Calculated properties

CsCN7 (cesium 5-azidotetrazolate) [P212121, no. 19]
functional: DFT-r2SCAN
highest polar longitudinal frequency: 2254 cm-1